First-principles data

Compound  Space group  System  Theory  Remark  Result
interstitial F in amorphous In-Ga-Zn oxide (In:Ga:Zn = 1:2:1)  -  at a site where it rests at charge -1 as a fluoride ion, with F bonded to Ga at 1.97 Å, Zn at 2.11 Å, In at 2.45 Å, Fermi level at the conduction band minimum, against ½F2  r2SCAN  a learned potential made the glass; not checked against measurements; one site in one model  formation energy (charge -1) -2.97 eV
gas-phase dissociation Ta(NEt)I3⁺ → Ta(NEt)I2⁺ + I  -  -  ωB97M-V//ωB97X-D3(BJ)  not checked against measurements  dissociation energy at 0 K 1.95 eV
gas-phase dissociative ionization e⁻ + Ru(EtCp)Et(CO) → RuEt(CO)⁺ (rearranged) + EtCp + 2 e⁻  -  -  B2GP-PLYP-D3(BJ)//ωB97X-D3(BJ)  not checked against measurements; a ground state's spin is unsure  thermochemical threshold energy at 0 K 11.44 eV
diffusion of the Sc self-interstitial in bulk L12 Al3Sc  -  -  RPBE  not checked against measurements; the defect's lowest form includes an antisite, and might come apart; a path might leave an antisite behind  migration barrier 0.79 eV
Al  Fm-3m  bismuth on an aluminum site at a coherent twin boundary (CTB) on (111)  RPBE on rescaled r²SCAN geometries (VASP)  not checked against measurements  segregation energy (on the site nearest the fault plane, negative if bound) -0.126 eV
Br atom loss from gaseous SiClBr to form SiCl  -  -  r²SCAN-D4//ωB97X-D3(BJ)  not checked against measurements  bond dissociation energy at 0 K 3.77 eV
2-atom copper cluster supported on monolayer PtSe2 in the 1T phase  -  energetically best arrangement flat on the substrate  r²SCAN+rVV10  -  shortest Cu-Cu distance within the cluster 2.37 Å; shortest distance to a surface Se atom 2.36 Å; net Bader charge on the cluster 0.57 e; net Hirshfeld spin moment on the cluster 0.0 μB; adhesion energy against the free cluster frozen in this shape (positive if bound) 2.36 eV
amorphous Ga-Zn-O with Ga:Zn = 2:1  -  Ga atom (neighbours O at 1.82, 1.84 and 1.86 Å; nearest metal Ga at 2.91 Å; 1.68 Å from the defect) with the most spin in its sphere at an O vacancy (charge +1; the missing O was bonded to 2 Ga and 1 Zn; nearest metals Ga at 1.7 Å, Ga at 1.8 Å, Zn at 2.2 Å, Zn at 3.0 Å and Ga at 3.0 Å)  LAK on r²SCAN geometries  a learned potential made the glass; this form is never the stable one in HSE06  net s spin on the atom (in its PAW sphere) 0.078 electrons; net p spin on the atom (in its PAW sphere) 0.096 electrons; net d spin on the atom (in its PAW sphere) 0.008 electrons
amorphous InGaZn4O7 with an amorphous Al2O3 overlayer  -  O atom (bonded to 2 Al at 1.84 to 1.89 Å and 1 Zn at 1.87 Å; 3.2 Å from the defect's centre; 0.3 Å into the amorphous Al2O3 from the interface) at C on O's site with added H (charge +3; 1.8 Å into the amorphous InGaZn4O7 from the interface) in a stack  r²SCAN ΔSCF on HSE06 geometries  atoms' shifts narrowly missed their lab check; one small model of the interface; includes a wider rearrangement of the stack; a lower structure may be missing; includes this model's interface dipole  core-level O 1s binding-energy shift (relative to the mean line inside the amorphous InGaZn4O7 without the defect) 0.57 eV
amorphous InGaZnO4 quenched at 3 K/ps  -  O atom (neighbours Zn at 1.91 Å (which has 4 O), Ga at 1.92 Å (5 O), In at 2.13 Å (6 O)), pristine structure from quench run 2, 1 eV line broadening, absolute energy scale set by the measured peak of ZnO  r²SCAN with half a core hole  not checked against measurements; a learned potential made the glass  peak cross-section of the O K-edge absorption (1st of 3 peaks) 1.12 Mb; peak cross-section of the O K-edge absorption (2nd of 3 peaks) 0.95 Mb; peak cross-section of the O K-edge absorption (3rd of 3 peaks) 0.78 Mb
gaseous IrO4  -  name: iridium tetroxide  ωB97M-V//ωB97X-D3(BJ)  not checked against measurements; unsure, as CCSD(T) disagrees; the double hybrid and the other functionals disagree  vertical ionization energy 10.61 eV
gas-phase reaction SiCl3(CH2CH2CH3) + Si(CH3)(OSiH3)3 → SiCl2(CH3)(CH2CH2CH3) + SiCl(OSiH3)3  -  second reactant: a molecular model of a methyl; surface modeled: a low-k organosilicate  transition-state theory with Eckart tunneling on ωB97M-V//ωB97X-D3(BJ)  not checked against measurements  log10 of the reaction probability per collision (100 °C, high-pressure limit) -45.6; log10 of the reaction probability per collision (200 °C, high-pressure limit) -37.6; log10 of the reaction probability per collision (300 °C, high-pressure limit) -32.4; log10 of the reaction probability per collision (400 °C, high-pressure limit) -28.7
gas-phase protolysis Ni(acac)2 + HCl → Ni(acac)Cl + Hacac  -  Hacac: acetylacetone (enol), acac: acetylacetonate  ωB97X-D3(BJ)  a ground state's spin is unsure  Ni-O distance (reacting bond in the first reactant) 1.93 Å; Ni-O Mayer bond order (reacting bond in the first reactant) 1.03; Hirshfeld charge on the Ni in the first reactant 0.42 e
the gas-phase dissociative electron attachment e⁻ + RhF(NH2) → RhF⁻ + NH2  -  -  ωB97M-V//ωB97X-D3(BJ)  not checked against measurements; a ground state's spin is unsure  thermochemical threshold energy at 0 K 1.60 eV
the gas-phase dissociative electron attachment e⁻ + BFBr2 → BFBr⁻ + Br  -  -  r²SCAN-D4//ωB97X-D3(BJ)  not checked against measurements  thermochemical threshold energy at 0 K 2.84 eV
Co_6 on clean distorted-cubic TaN(100)  -  putative global minimum, unreacted with the surface  PBEsol  the same calculation in r2SCAN+rVV10 missed its lab check; the program warned about an electronic state; a soft, vacancy-free slab, unlike the real crystal; the flat form isn't level  energy to detach one atom as an isolated adatom 0.85 eV
bare RuAl(110) surface  -  Si atom (bonded to O and 3 C) of intact adsorbed SiMe3(OMe), coverage 1.00 × 10¹⁴ cm⁻²  PBEsol ΔSCF on r²SCAN+rVV10 geometries  its lab check passed, but had no case like this; at best metastable, as a reacted form is lower; the hole is probably overscreened in this small cell  core-level Si 2p3/2 binding energy (from the Fermi level, calibrated to one measured line) 101.39 eV
gaseous LaCl2(NH3)  -  name: amminedichlorolanthanum  ωB97M-V//ωB97X-D3(BJ)  not checked against measurements  adiabatic ionization energy 5.09 eV
clean Ru(0001)  -  RuO4 adsorbed on a full inhibitor layer of CF3COOH (bound by CF3COOH → C2O2F3* + ½ H2; 6.3 per nm²), slab cell with a surface area of 1.57 nm²  transition-state theory on optB88-vdW//r²SCAN+rVV10  not checked against measurements; it binds more strongly between the inhibitors; with estimated vibrations  log10 of the rate constant of molecular desorption in s⁻¹ (150 °C) 12.8
reaction AlCl(NH2)2(g) + e⁻ → AlCl(NH2)⁻(g) + NH2(g)  -  -  PBE0-D3(BJ)//ωB97X-D3(BJ)  not checked against measurements  thermochemical threshold energy at 0 K 2.77 eV
amorphous In-Zn-O with In:Zn = 1:5  -  Zn atom (bonded to 4 O; to 5 O without the defect; 3.71 Å from the defect) at an O vacancy holding one H (charge +1; as H on metal; the missing O was bonded to 4 Zn; nearest metals Zn at 1.8 Å, Zn at 1.8 Å, Zn at 2.4 Å, Zn at 2.9 Å and Zn at 3.1 Å)  LAK on r²SCAN geometries  such values missed their lab check; a learned potential made the glass  quadrupole coupling C_Q of ⁶⁷Zn 25.7 MHz
polar orthorhombic (Pca2_1) ZrO2, La on 6.25% of cation sites, Si on 3.12% of cation sites, compensating O vacancies on 1.56% of O sites  -  fully relaxed, single Zr29La2SiO63 SQS  LDA  not checked against measurements; the polar phase is strongly distorted; the cell is held, and may deform if free  mean optical permittivity 5.37
a shorted capacitor of tetragonal (P4mm) BaTiO3 (001) between Pt(001) electrodes  -  17 cation planes thick, ending in TiO2, at -3% biaxial strain, fcc Pt strained to fit the film, abrupt single-domain model  r²SCAN+rVV10  not checked against measurements; a band edge is near the Fermi level in r2SCAN+rVV10, so carriers may spill into the film  out-of-plane electric field in the film (negative if it opposes the polarization) -1.8 MV/cm
reaction RhHCl2* + H* → RhCl2* + H2* on the Al/Rh-terminated RhAl(110) surface  -  -  optB88-vdW//rev-vdW-DF2  the same calculation in rev-vdW-DF2 missed its lab check  activation barrier from the separately adsorbed reactants 0.77 eV
SiH3 on Co/Si-terminated CoSi(100) in the presence of preadsorbed silicon (12.8 × 10¹⁴ atoms/cm²)  -  lateral cell area: 1.17 nm²  r²SCAN+rVV10//rev-vdW-DF2  the same calculation in rev-vdW-DF2 missed its lab check on clean surfaces; the slab's lower magnetic state isn't used  formation energy (against SiH4(g) and H2(g)) -0.52 eV; change in adsorption energy from the clean surface (positive if weaker) 0.93 eV
gas-phase reaction In(NMe2)2(OiPr) → In(NMe2)(OiPr) + NMe2  -  -  PBE0-D3(BJ)  not checked against measurements  bond dissociation enthalpy at 298 K 202.5 kJ/mol; reaction entropy at 298 K and 1 bar 188 J/(mol K)
gas-phase ion-pair formation e⁻ + SiF3(NEtMe) → SiF3⁻ + NEtMe⁺ (rearranged) + e⁻  -  -  r²SCAN-D4//ωB97X-D3(BJ)  not checked against measurements  thermochemical threshold energy at 0 K 7.36 eV
amorphous InGa3Zn2O8 with an amorphous Al2O3 overlayer  -  O atom (bonded to 2 Al at 1.78 to 1.89 Å and 1 Ga at 1.90 Å; 1.4 Å into the amorphous Al2O3 from the interface) in a stack  HSE06  one small model of the interface  intrinsic-atomic-orbital (IAO) charge of O (ground state) -0.85 e
5-atom Ag nanocluster on the hydroxylated α-Al2O3(0001) surface carrying 15.3 bridging OH per nm²  -  unreacted adsorbed state  r²SCAN+rVV10  this method missed its lab check; the flat form isn't level  energy of the heaped or upright form less the flat-lying form -0.32 eV
CH2NH adsorbed at the Ni-terminated (100) face of δ-Ni2Si, with axes b < a < c  -  -  RPBE//rev-vdW-DF2  the same calculation in rev-vdW-DF2 missed its lab check  adsorption energy (negative if bound) -0.81 eV; formation energy (against CH4(g), NH3(g) and H2(g)) 1.65 eV
wurtzite Al0.75Sc0.25N alloyed with Y at 2.08% of the cation sites  -  fully relaxed, single Al35Sc12YN48 SQS  LDA  -  longitudinal sound speed along c at open circuit 8.97 km/s
the gas-phase dissociation RuClBr3 → RuClBr2 + Br  -  -  r²SCAN-D4//ωB97X-D3(BJ)  not checked against measurements  bond dissociation energy at 0 K 2.20 eV